First-principles data

Within HSE06-D3(BJ)//r²SCAN+rVV10, the reaction O-H* + Ru(PhEt)(Et-chd) → O-Ru(PhEt)(Et-chd·H)* (Ru(PhEt)(Et-chd) = (1-ethyl-1,4-cyclohexadiene)(ethylbenzene)ruthenium) at a full inhibitor layer of (dimethylamino)trimethylsilane (bound by SiMe3(NMe2) + H* → SiC3H9* + C2H7N; 2.8 per nm²) on amorphous SiO2 with 4.1 OH per nm² (1.45 nm² cell) (remark: not checked against measurements; a higher saddle may lie on the way; a spectator ligand has slipped on or left its metal; an unconfirmed saddle; one patch of a glass that a learned potential made; the slab has a lower form) is found to have an E$_{TS}$ relative to the separated reactants of 3.12 eV and an increase in TS energy caused by the inhibitor, relative to the uninhibited surface, each at its best site of 3.93 eV.